With DFT-r2SCAN, we obtain for Fe on In's site at the intrinsic stacking fault on (111) in InSb (F-43m) (charge 0) a Bader charge of Fe at the site nearest the fault plane of 0.60 e, a shortest interatomic distance from Fe at the site adjacent to the fault plane (closest site) of 2.652 Å, a Bader charge of Fe far from the fault of 0.60 e, a shortest bond length of Fe in the bulk-like region away from the fault of 2.65 Å and a defect relaxation volume away from the fault, in the bulk-like region of -16.7 Å^3.
With r2SCAN+rVV10, we obtain for one Fe atom on free-standing pristine monolayer h-BN (where it lands) a net Bader charge of Fe of 0.12 e, a Hirshfeld atomic spin moment, Fe of 3.92 μ_B, a total spin moment M_tot of 4 μ_B, a shortest Fe-N distance of 2.20 Å and a shortest Fe-B distance of 2.44 Å.
Calculations on one Fe atom on free-standing pristine monolayer 1H-WS2 (where it lands) with r2SCAN+rVV10 yield a net Bader charge of Fe of 0.66 e, a Hirshfeld atomic spin moment, Fe of 2.28 μ_B, a total spin moment M_tot of 2 μ_B, a shortest Fe-S distance of 2.14 Å and a shortest Fe-W distance of 2.54 Å.
Calculations on one Fe atom on free-standing monolayer 1H-WSe2 with two neighbouring Se vacancies in the upper face (where it lands from below) with r2SCAN+rVV10 yield a net Bader charge of Fe of 0.66 e, a Hirshfeld atomic spin moment, Fe of 2.85 μ_B, a total spin moment M_tot of 2 μ_B, a shortest Fe-Se distance of 2.29 Å and a shortest Fe-W distance of 2.55 Å.
With DFT-r2SCAN, we obtain for cleavage along a (111) plane doped with Fe at Cu sites in Cu (Fm-3m, #225) (4.52 Fe per nm² or 1 per 4 primitive cells of the plane, neutral cell, cut between atomic planes 2.06 Å apart, with Fe in the crystal before cleaving) a Fe Bader charge of 0.40 e, a minimum Fe-Cu distance of 2.527 Å, a μ(Fe) of 2.92 μ_B and a length increase ΔL perpendicular to the sheet of 0.04 Å.
With DFT-r2SCAN, we obtain for Fe on Ir's site at the intrinsic stacking fault on (111) in Ir (Fm-3m) a Bader charge of Fe at the site nearest the fault plane of 0.89 e, a shortest interatomic distance from Fe at the site adjacent to the fault plane (closest site) of 2.699 Å, a Bader charge of Fe far from the fault of 0.89 e, a shortest bond length of Fe in the bulk-like region away from the fault of 2.699 Å and a defect relaxation volume away from the fault, in the bulk-like region of -1.5 Å^3.
Calculations on one iron atom on an unsupported GaSe monolayer with one selenium vacancy on the upper side (where it lands from above) with r2SCAN+rVV10 yield a net Bader charge of Fe of 0.11 e, a Hirshfeld atomic spin moment, Fe of 2.59 μ_B, a total spin moment M_tot of 2 μ_B and a shortest Fe-Ga distance of 2.41 Å.
Calculations on Fe on Al's site at the intrinsic stacking fault on (111) in AlSb (F-43m) (charge 0) with DFT-r2SCAN yield a Bader charge of Fe at the site nearest the fault plane of 0.61 e, a shortest interatomic distance from Fe at the site adjacent to the fault plane (closest site) of 2.637 Å, a Bader charge of Fe far from the fault of 0.60 e, a shortest bond length of Fe in the bulk-like region away from the fault of 2.637 Å and a defect relaxation volume away from the fault, in the bulk-like region of -2.4 Å^3.